Calculated properties

At the GGA-PBEsol level, AlGe2TaO6 (Fm-3m, No. 225) shows a computed electronic band gap of 2.01 eV.
According to GGA-PBE, NbCoPb (F-43m) (+4.5% biaxial strain in the (110) plane, other dimensions held) (remark: without LO-TO splitting) has a highest Γ-point phonon frequency of 185 cm⁻¹.
According to AM05, MgZnO2 (P3m1, No. 156) has a bulk elastic modulus of 128 GPa.
At the LDA level, AgIn (P3m1, No. 156) (uniaxial strain ∥ [0001]: -0.8%) (remark: doubtful) shows a density of states N(E) averaged over approximately E_F ± 0.2 eV of 0.330 states/eV per atom.
At the MACE-MPA-0 (machine-learned potential) level, Y2PTe2O (P-3m1, No. 164) shows a bulk elastic modulus of 75 GPa.
According to SCAN, AuTe2I (Pmma, No. 51) ((010)-plane biaxial strain: +3%, cell clamped out of plane) has a computed electronic band gap of 0.00 eV.
According to WC, zinc-blende SiGe (-1.6% (110) biaxial strain) has a computed electronic band gap of 0.22 eV. Experiment gives Si0.5Ge0.5 (alloy, amorphous) an optical gap of 1.45 eV (film, hydrogenated a-Si,Ge:H, about 50 at.% Ge, glow discharge, Tauc plot).
According to RPBE, BaPbOS (R3m) (+2% uniaxial strain along [0001]) has an E_strain of 1.736 meV per atom and a uniaxial stress (tension positive) of 1.042 GPa.